DFT results

r2SCAN+rVV10 gives cubic La₂ZnSe₄ (space group Fd3̄m, No. 227) a 1D u_rms(La) at 0 K of 0.040 Å, a 1D u_rms(Zn) at 0 K of 0.051 Å and a 1D u_rms(Se) at 0 K of 0.047 Å.

r2SCAN+rVV10 predicts that orthorhombic BaTm₂Se₄ (space group Pnma, No. 62) has a 1D u_rms(Ba) at 0 K of 0.039 Å, a 1D u_rms(Tm) at 0 K of 0.035 Å and a 1D u_rms(Se) at 0 K of 0.042 Å.

r2SCAN+rVV10 predicts that orthorhombic Ba₃OTe₂ (space group Pnma, No. 62) has a 1D u_rms(Ba) at 0 K of 0.041 Å, a 1D u_rms(O) at 0 K of 0.066 Å and a 1D u_rms(Te) at 0 K of 0.043 Å.

DFT (r2SCAN) gives MgSn(BO3)2 (space group R-3) a 1D u_rms(Mg) at 0 K of 0.050 Å, a 1D u_rms(Sn) at 0 K of 0.030 Å, a 1D u_rms(B) at 0 K of 0.050 Å and a 1D u_rms(O) at 0 K of 0.052 Å.

DFT (r2SCAN) predicts that monoclinic Na₅GeP₃ (space group P2₁/c, No. 14) has a 1D u_rms(Na) at 0 K of 0.075 Å, a 1D u_rms(Ge) at 0 K of 0.043 Å and a 1D u_rms(P) at 0 K of 0.056 Å.

r2SCAN+U+rVV10 predicts that monoclinic CoAl₂Cl₈ (space group C2/c, No. 15) has a 1D u_rms(Co) at 0 K of 0.053 Å, a 1D u_rms(Al) at 0 K of 0.058 Å and a 1D u_rms(Cl) at 0 K of 0.064 Å.

DFT (r2SCAN) gives monoclinic SrCaLaSbO₆ (space group Pc, No. 7) a 1D u_rms(Sr) at 0 K of 0.041 Å, a 1D u_rms(Ca) at 0 K of 0.043 Å, a 1D u_rms(La) at 0 K of 0.034 Å, a 1D u_rms(Sb) at 0 K of 0.029 Å and a 1D u_rms(O) at 0 K of 0.059 Å.

r2SCAN+rVV10 gives Ba3PtS2 (space group Immm) a 1D u_rms(Ba) at 0 K of 0.040 Å, a 1D u_rms(Pt) at 0 K of 0.040 Å and a 1D u_rms(S) at 0 K of 0.057 Å.

DFT (r2SCAN) gives orthorhombic Cd₂(SeO₃)F₂ (space group Pnma, No. 62) a 1D u_rms(Cd) at 0 K of 0.040 Å, a 1D u_rms(Se) at 0 K of 0.040 Å, a 1D u_rms(O) at 0 K of 0.065 Å and a 1D u_rms(F) at 0 K of 0.069 Å.

DFT (r2SCAN) predicts that orthorhombic Mg₂AsN₃ (space group Cmc2₁, No. 36) has a 1D u_rms(Mg) at 0 K of 0.050 Å, a 1D u_rms(As) at 0 K of 0.032 Å and a 1D u_rms(N) at 0 K of 0.052 Å.

DFT (r2SCAN) predicts that Nowotny–Juza LiZnN has a 1D u_rms(Li) at 0 K of 0.076 Å, a 1D u_rms(Zn) at 0 K of 0.042 Å and a 1D u_rms(N) at 0 K of 0.053 Å.

DFT (r2SCAN) predicts that Co2FeAl (space group Fm-3m) has a 1D u_rms(Co) at 0 K of 0.037 Å, a 1D u_rms(Fe) at 0 K of 0.037 Å and a 1D u_rms(Al) at 0 K of 0.046 Å.

DFT (r2SCAN) gives garnet-type Na₃Li₃Sc₂F₁₂ a 1D u_rms(Na) at 0 K of 0.071 Å, a 1D u_rms(Li) at 0 K of 0.081 Å, a 1D u_rms(Sc) at 0 K of 0.046 Å and a 1D u_rms(F) at 0 K of 0.068 Å.

DFT (r2SCAN) predicts that YNbRh2Bi2 (space group Pmn21) has a 1D u_rms(Y) at 0 K of 0.037 Å, a 1D u_rms(Nb) at 0 K of 0.035 Å, a 1D u_rms(Rh) at 0 K of 0.035 Å and a 1D u_rms(Bi) at 0 K of 0.030 Å.

DFT (r2SCAN) predicts that hexagonal FePd₅ (space group P6̄2m, No. 189) has a 1D u_rms(Fe) at 0 K of 0.047 Å and a 1D u_rms(Pd) at 0 K of 0.036 Å.

r2SCAN+rVV10 predicts that monoclinic K₂NaBP₂ (space group C2/m, No. 12) has a 1D u_rms(K) at 0 K of 0.069 Å, a 1D u_rms(Na) at 0 K of 0.075 Å, a 1D u_rms(B) at 0 K of 0.070 Å and a 1D u_rms(P) at 0 K of 0.065 Å.

DFT (r2SCAN) predicts that orthorhombic YAg₂F₅ (space group Pnma, No. 62) has a 1D u_rms(Ag) at 0 K of 0.048 Å, a 1D u_rms(Y) at 0 K of 0.040 Å and a 1D u_rms(F) at 0 K of 0.070 Å.

r2SCAN+rVV10 predicts that TlSmSe2 (space group R-3m) has a 1D u_rms(Tl) at 0 K of 0.045 Å, a 1D u_rms(Sm) at 0 K of 0.037 Å and a 1D u_rms(Se) at 0 K of 0.044 Å.

DFT (r2SCAN) predicts that YSi2 (space group C2/m) has a 1D u_rms(Y) at 0 K of 0.037 Å and a 1D u_rms(Si) at 0 K of 0.050 Å.

r2SCAN+U predicts that triclinic Mg₂SnVO₆ (space group P1, No. 1) has a 1D u_rms(Mg) at 0 K of 0.049 Å, a 1D u_rms(Sn) at 0 K of 0.030 Å, a 1D u_rms(V) at 0 K of 0.036 Å and a 1D u_rms(O) at 0 K of 0.053 Å.

DFT (r2SCAN) gives orthorhombic LiTmSiO₄ (space group Pnma, No. 62) a 1D u_rms(Li) at 0 K of 0.101 Å, a 1D u_rms(Tm) at 0 K of 0.030 Å, a 1D u_rms(Si) at 0 K of 0.041 Å and a 1D u_rms(O) at 0 K of 0.057 Å.

DFT (r2SCAN) predicts that Sr2DyRuO6 (space group P21/c) has a 1D u_rms(Sr) at 0 K of 0.042 Å, a 1D u_rms(Dy) at 0 K of 0.029 Å, a 1D u_rms(Ru) at 0 K of 0.029 Å and a 1D u_rms(O) at 0 K of 0.059 Å.

DFT (r2SCAN) gives trigonal SrPdAsO₆ (space group P312, No. 149) a 1D u_rms(Sr) at 0 K of 0.042 Å, a 1D u_rms(Pd) at 0 K of 0.031 Å, a 1D u_rms(As) at 0 K of 0.036 Å and a 1D u_rms(O) at 0 K of 0.056 Å.

DFT (r2SCAN) gives hexagonal Ca₃La₃(BO₃)₅ (space group P6₃mc, No. 186) a 1D u_rms(Ca) at 0 K of 0.045 Å, a 1D u_rms(La) at 0 K of 0.033 Å, a 1D u_rms(B) at 0 K of 0.052 Å and a 1D u_rms(O) at 0 K of 0.059 Å.

r2SCAN+rVV10 predicts that K2Pd3Se4 (space group Fddd) has a 1D u_rms(K) at 0 K of 0.071 Å, a 1D u_rms(Pd) at 0 K of 0.042 Å and a 1D u_rms(Se) at 0 K of 0.046 Å.

DFT (r2SCAN) predicts that cubic ordered Hf₀.₂₅Ti₀.₇₅N (space group Pm3̄m, No. 221) has a 1D u_rms(Hf) at 0 K of 0.025 Å, a 1D u_rms(Ti) at 0 K of 0.041 Å and a 1D u_rms(N) at 0 K of 0.050 Å.

DFT (r2SCAN) gives NASICON-type CsZr₂(PO₄)₃ a 1D u_rms(Cs) at 0 K of 0.049 Å, a 1D u_rms(Zr) at 0 K of 0.033 Å, a 1D u_rms(P) at 0 K of 0.039 Å and a 1D u_rms(O) at 0 K of 0.062 Å.

r2SCAN+U predicts that monoclinic FeAlO(PO₄) (space group P2₁/c, No. 14) has a 1D u_rms(Fe) at 0 K of 0.044 Å, a 1D u_rms(Al) at 0 K of 0.044 Å, a 1D u_rms(P) at 0 K of 0.040 Å and a 1D u_rms(O) at 0 K of 0.058 Å.

r2SCAN+U predicts that rhombohedral Ba₄YMn₃O₁₂ (space group R3̄m, No. 166) has a 1D u_rms(Ba) at 0 K of 0.039 Å, a 1D u_rms(Y) at 0 K of 0.034 Å, a 1D u_rms(Mn) at 0 K of 0.037 Å and a 1D u_rms(O) at 0 K of 0.061 Å.

DFT (r2SCAN) gives low-temperature Ru₂Ge₃ a 1D u_rms(Ru) at 0 K of 0.031 Å and a 1D u_rms(Ge) at 0 K of 0.039 Å.

r2SCAN+U gives triclinic Sc₂VO₅ (space group P1, No. 1) a 1D u_rms(Sc) at 0 K of 0.042 Å, a 1D u_rms(V) at 0 K of 0.037 Å and a 1D u_rms(O) at 0 K of 0.055 Å.

DFT (r2SCAN) gives tetragonal Ca₂TeF₂ (space group I4/mmm, No. 139) a 1D u_rms(Ca) at 0 K of 0.051 Å, a 1D u_rms(Te) at 0 K of 0.041 Å and a 1D u_rms(F) at 0 K of 0.062 Å.